First-principles data

compound & system & theory & remark & ΔE for O transfer (film → electrode) [eV] \\
\hline
short-circuited Mo(110)/ZrO2(001)/Mo(110) capacitor with a polar Pca2_1 film & 8 cation planes thick, bcc Mo strained to fit the film, abrupt single-domain model, polarization counted from cubic fluorite, polarized from bottom to top, with one O moved from the film's outermost layer into the electrode at the bottom interface, one per 80 Å², neutral cell & r2SCAN+rVV10 & this method missed its lab check & 2.94 \\